DFT results

| compound | space group | system | functional | remark | magnetization M [μ_B/atom] |
|---|---|---|---|---|---|
| FeSn | - | (10-11) film, roughly 8 Å in thickness, outermost Sn sites occupied by Ge | PBEsol | - | 1.0 |
| Ta$_{2}$Nb$_{5}$ | - | (0001) film, parent-cubic {111} orientation, thickness of about 13 Å, with replacement of the outermost tantalum by vanadium | HISS | doubtful: the result may owe much to the strain of another method's geometry | 0.2 |
| Ru$_{2}$Co$_{3}$Ni | P3m1 | (11$\bar{2}$0)-oriented surface, 7.8 Å slab | PBEsol | - | 1.0 |
| LaNi$_{9}$In$_{2}$ | P4/mbm | (100)-oriented surface, 4.1 Å slab | PBEsol+SOC | - | 0.3 |
| CaMnF6 | C2/m | (100) surface, 11.7 Å film | r2SCAN | - | 0.4 |
| Sr$_{3}$MnN$_{3}$ | P6$_{3}$/m | (0001)-oriented surface, 5.2 Å slab | PBEsol | - | 0.1 |
| BaMnP | P4/nmm | (100) surface, 3.8 Å film | r2SCAN | - | 0.8 |
| Fe$_{5}$Sb$_{2}$As$_{2}$ | Imm2 | - | r²SCAN+rVV10 | - | 1.4 |